Simulation summary

AuAg2Hf (space group No. 139)
functional: GGA-PBEsol
remark: without LO-TO splitting
highest-frequency Γ mode without LO–TO splitting: 169 cm^-1

MoNAs (space group Cmc21)
functional: GGA-PBEsol
K_0: 229 GPa

Rb2PbZnF6 (space group Fm-3m)
functional: vdW-DF
formation energy per atom: -2.9 eV/atom

Zn2Au3CdMg2 (space group No. 71)
functional: r2SCAN meta-GGA
lowest optical phonon frequency at Γ (imaginary shown as negative): 38.65 cm^-1